Calculated properties

With r2SCAN, we obtain for Fe₉Zn (P4/mmm) a formation energy of 0.0 eV/atom.
With r2SCAN, we obtain for LaLu3Cr6O24 (C2) (remark: without LO-TO splitting) a highest optical phonon frequency at Γ of 1022 cm⁻¹.
With r2SCAN, we obtain for AgBaCu₄ (Cmmm) a net magnetic moment μ of 0.0 μB per atom.
With r2SCAN+rVV10, we obtain for the C₁₁InK₁₉N₂₂Sn(011) surface (P1) (remark: perhaps lowered by a distortion) a surface energy σ of 0.4 J/m².
With r2SCAN, we obtain for Cu₃In₂ (P3̄m1) a B0 of 100 GPa.
Calculations on CaYScTiO6 (Pc) with r2SCAN yield a formation energy of -3.7 eV/atom.
With r2SCAN+U, we obtain for ordered Cs₀.₅Li₀.₅Ni₆SbO₉ (P1̄) a maximum magnetic moment on an individual atom of 1.67 μB, a magnetisation μ0M of 0.00 T and an energy of the lowest non-ferromagnetic order relative to the ferromagnetic state of -63 meV per magnetic atom.
With HSE06, we obtain for P₃Rb₂ (Fmmm) a calculated minimum direct band gap of 1.36 eV and a calculated Eg^SOC of 1.35 eV.